compound, space group, method, hyperbolic bandwidth [eV], interband ε2 averaged over 800–2500 nm
tetragonal Pt4 Sc1 Si3 Sr2, No. 115, DFT (r2SCAN), 0.00, 35